Mn2Be3B2 (C2/m) by r²SCAN → magnetic moment 0.00 μB/atom
kesterite Ag2ZnGeS4 by HSE06 → magnetic moment 0.00 μB/atom
Rb2TeSe4 (C2/m) by r²SCAN+rVV10 → magnetic moment 0.00 μB/atom
BaCuB2O5 (C2) by r²SCAN+U+rVV10 (remark: the magnetic order is undecided) → magnetic moment 0.11 μB/atom